Crystal	Space group	Case	Theory	Remark	Result
Nb4Al2CN	#164	Ta_Nb (next to 3 C), 1 in 16	PBEsol	-	DOS within ~0.4 eV of EF 0.397 states/eV per atom
PdCuSn4	#69	Sn_Pd^{0}, 24-atom cell	HSE06	doubtful	DOS within ~0.4 eV of EF 0.350 states/eV per atom
Ag	Fm-3m	-	r2SCAN+SOC	-	DOS within ~0.4 eV of EF 0.283 states/eV per atom
BaCaLa2Rh	#123	O_i^{0}, 30-atom cell	PBEsol	-	DOS within ~0.4 eV of EF 1.098 states/eV per atom
Hf3Zr2V3N8	#160	-	r2SCAN	doubtful: the cell's symmetry or starting geometry may have kept it from a lower structure	DOS within ~0.4 eV of EF 0.516 states/eV per atom
Sr2PdAl	#160	-	r2SCAN	-	DOS within ~0.4 eV of EF 0.840 states/eV per atom
Co3GaGe2	P6/mmm	neutral O interstitial, 36-atom cell	PBEsol	-	DOS within ~0.4 eV of EF 0.795 states/eV per atom; maximum local spin moment 0.253 μB
V4C2PS	#187	Va_S^{0}, 32-atom cell	LAK	-	DOS within ~0.4 eV of EF 0.534 states/eV per atom
In3Ga3AsSb5	Cm	neutral Ga interstitial, 36-atom cell	HSE06	-	DOS within ~0.4 eV of EF 0.121 states/eV per atom
BaMg2PtSi	#107	Si_i^{0}, 25-atom cell	mBEEF	doubtful: the average over energy may be far from the value at the Fermi level itself, and can even change the other way	DOS within ~0.4 eV of EF 0.371 states/eV per atom
Pt2Ag3	P2/m	neutral C interstitial, 40-atom cell	r2SCAN	-	DOS within ~0.4 eV of EF 0.387 states/eV per atom
Ta3Ga2N	#213	P_N, 25% P	PBEsol	doubtful: the average over energy may be far from the value at the Fermi level itself, and can even change the other way	DOS within ~0.4 eV of EF 0.427 states/eV per atom